Calculated properties

At the r2SCAN level, HfTiAu$_{8}$Zn$_{6}$ (Cmmm) (-1.2% strain applied along the [100] axis) shows a volume of 16.3 Å³/atom.
At the MACE-MPA-0 (machine-learned potential) level, Ba$_{2}$GeO$_{4}$ (I4/mmm) shows a volume of 15.4 Å³/atom.
According to PBEsol, LaZrSbO$_{6}$ (P312) has a lattice constant a of 5.410 Å, a lattice constant c of 5.103 Å, a density of 5.749 g/cm³ and a mean distance to the nearest neighbour of 2.063 Å.
At the rVV10 level, USi$_{3}$ (Pm-3m) shows a bulk modulus of 123 GPa.
According to HSE06, HfO$_{2}$ (Pca2$_{1}$) ([001] axis strained by -2.25%, remaining dimensions unchanged) has a computed smallest direct gap of 6.402 eV, a hole mass (harmonic mean over directions) of 1.918 m_e and a uniaxial stress, positive in tension of -9.303 GPa. As measured, unstrained HfO2 (phase not stated) has a smallest direct gap of 5.9 eV.
At the PBEsol level, ordered GaP$_{0.5}$As$_{0.5}$ (P4/mmm) shows a volume of 17.6 Å³/atom.
At the PBEsol level, PbO2 (Pnma) shows a density of states within about 0.4 eV of the Fermi level of 0.578 states/eV per atom.
At the vdW-DF3-opt1 level, Al$_{3}$BiTe$_{2}$ (I4/mmm) (at the lattice parameters of In$_{3}$BiTe$_{2}$) shows a density of states within about 0.2 eV of the Fermi level of 0.426 states/eV per atom.
According to MS1, CeRuAsO (P4/nmm) has a net magnetic moment of 0.19 μB/atom.
According to PBEsol, PdSnF$_{6}$ (R-3m) has a density of 5.468 g/cm³, a mean distance to the nearest neighbour of 2.010 Å, a lattice constant a of 7.191 Å, a lattice constant c of 6.899 Å and a mean distance from the Sn site to its 12 nearest neighbours of 2.678 Å.
According to r2SCAN, BaSrPb2S4 (P2/m) (on the lattice of BaSrPb2Se4) has a mean distance to the nearest neighbour of 3.141 Å and a mean distance from the S site to its 6 nearest neighbours of 3.167 Å.
According to PBEsol, ScPd$_{5}$Sb (P4/mmm) has a formation energy of -0.70 eV/atom.